Computed values

TiSi2 [Fddd, no. 70], randomly located titanium vacancy defects (V_Ti), 36% of Ti sites, equivalent to 11.9 per 100 total lattice sites, no thermal vibrations, isotropic average
functional: PBEsol + Kubo-Greenwood
remark: not checked against measurements
electrical resistivity in the T → 0 limit: 129 uOhm cm
residual electrical resistivity normalized by defect concentration: 11 μΩ cm per % of sites

amorphous Mo80P20, melt-quenched, atoms at rest
functional: PBEsol + Kubo-Greenwood
remark: the same calculation in r2SCAN missed its lab check on glasses; a learned potential made the glass
resistivity at 0 K: 126 uOhm cm

TiN [Fm-3m, no. 225], randomly distributed substitutional Cl on N sites, 6% of N sites, equivalent to 2.9 per 100 total lattice sites, no thermal vibrations, isotropic average
functional: PBEsol + Kubo-Greenwood
remark: not checked against measurements
electrical resistivity in the T → 0 limit: 30.2 uOhm cm
residual electrical resistivity normalized by defect concentration: 10 μΩ cm per % of sites

Ir65B35 in amorphous form, melt-and-quench structure, atoms held fixed
functional: PBEsol + Kubo-Greenwood
remark: the same calculation in r2SCAN missed its lab check on glasses; a learned potential made the glass
resistivity at 0 K: 136 uOhm cm